Calculated properties

When monoclinic In₃Ga₂Bi₂ [#12] is calculated with r2SCAN+rVV10, the elastic constant (C46) is -3.8 GPa.

When rhombohedral Eu₃Pd₂ [#148] is calculated with r2SCAN, the elastic constant (C15) is -0.5 GPa.

When Pr6CoBr10 [P-1] is calculated with r2SCAN+rVV10, the elastic constant (C24) is -3.1 GPa, the elastic constant (C25) is -1.3 GPa, the elastic constant (C26) is -8.6 GPa, the elastic constant (C34) is -5.2 GPa, the elastic constant (C35) is -6.2 GPa and the elastic constant (C36) is 5.2 GPa.

We ran r2SCAN+rVV10 on HfVS4 [C2/m] and found that its elastic constant (C44) is 42.7 GPa, its elastic constant (C55) is 31.2 GPa, its elastic constant (C66) is 16.3 GPa, its elastic constant (C15) is -10.4 GPa, its elastic constant (C25) is -6.4 GPa and its elastic constant (C35) is -34.0 GPa.